Computed values

AgFe$_{2}$GaTe$_{4}$ (space group #121) was studied in r²SCAN+rVV10, where its electron mass (in the ab plane) equals 1.5 m_e and its electron mass (along c) equals 1.4 m_e. MgV$_{8}$(PO$_{4}$)$_{12}$ (space group #1) was studied in r²SCAN+U, where its energy above hull equals 25 meV/atom and its density equals 3.15 g/cm³.